{"compound": "La₂Pt₄Si₃Sn", "space_group": "P-4m2", "system": "neutral Pt_La defect, 30 atoms/cell", "method": "DFT-HSE06", "density of states N(E) averaged over approximately E_F ± 0.4 eV [states/eV per atom]": 0.353}
{"compound": "Sr2Pt2Sn", "space_group": "C2/c", "method": "vdW-DF-cx", "remark": "doubtful: it includes the strain energy of another functional's geometry", "formation energy per atom [eV atom⁻¹]": -0.88}
{"compound": "Ag5Cu4", "space_group": "I4/mmm", "system": "(110) surface, 8.0 Å film", "method": "DFT-r2SCAN", "workfunction [eV]": 4.37}
{"compound": "In₂N₆Sc₃Y", "space_group": "P3m1", "system": "neutral Sc_In defect (site 1 of 2), 48-atom host supercell, chemical potentials taken from the elemental phases", "method": "DFT-r2SCAN", "defect formation enthalpy ΔH_f [eV]": -4.29}
{"compound": "BrCs₂I₅K₄", "space_group": "Amm2", "method": "MS-PBEl", "harmonic average of the effective mass of holes over crystal directions [m₀]": 1.362}
{"compound": "(0 1 0) Ba₃Cu₂Pd₂ surface", "space_group": "C2/m", "system": "10.9 Å thick layer", "method": "r²SCAN+SOC", "remark": "doubtful: it includes the strain energy of another functional's geometry", "surface energy per unit area [J m-2]": 0.71}
{"compound": "Ni₃PdSn₄Sr₂", "space_group": "P-4m2", "system": "neutral V_Sn defect (site 2 of 3), 30-atom host supercell, chemical potentials taken from the elemental phases", "method": "DFT-PBEsol", "defect formation enthalpy ΔH_f [eV]": 2.41}
{"compound": "(1 1 0) C₇Nb₁₀ surface", "space_group": "C2/m", "system": "9.7 Å thick layer", "method": "DFT-r2SCAN", "density of states N(E) averaged over approximately E_F ± 0.2 eV [states/eV per atom]": 0.531}
{"compound": "CoGaGe", "system": "(110) film, about 10 Å thick (on the ordered crystal's own axes), with Mn for the outermost Co", "method": "AM05", "magnetization M [μB per atom]": 0.38}
{"compound": "Mo₁₂Pb₃Rh", "space_group": "Fm-3", "method": "MACE-MPA-0 (machine-learned potential)", "volume [Å³/atom]": 16.7}
{"compound": "(0 0 1) NiSi₂V₂ surface", "space_group": "C2/m", "system": "15.2 Å thick layer", "method": "DFT-r2SCAN", "computed energy gap [eV]": 0.00}
{"compound": "(0 0 1) BNi₂ surface", "space_group": "Pnma", "system": "6.2 Å thick layer", "method": "MS1", "workfunction [eV]": 4.78}
{"compound": "Ga₃NiRh₂", "space_group": "P4/mmm", "system": "neutral V_Rh defect, 24-atom host supercell, chemical potentials taken from the elemental phases", "method": "DFT (LDA)", "remark": "doubtful: it includes the strain energy of another functional's geometry", "defect formation enthalpy ΔH_f [eV]": 1.48}
{"compound": "C₄Ti₇V", "space_group": "R3m", "method": "optPBE-vdW", "density of states N(E) averaged over approximately E_F ± 0.4 eV [states/eV per atom]": 0.663}
{"compound": "(11-20) C₃NNb₂Ti₂ surface", "space_group": "R-3m", "system": "7.7 Å thick layer", "method": "DFT-PBEsol", "surface energy per unit area [J m-2]": 3.39}
{"compound": "inverse perovskite AlCCe₃", "method": "PBEsol+SOC", "largest atomic spin magnetic moment [Bohr magnetons]": 0.283, "magnitude of the largest atomic orbital magnetic moment [Bohr magnetons]": 0.139}